First-principles data

| formula | space group | functional | average DOS within approximately ±0.2 eV of the Fermi level [states/eV per atom] |
|---|---|---|---|
| Zn3Ga2 | No. 166 | optB86b-vdW | 0.356 |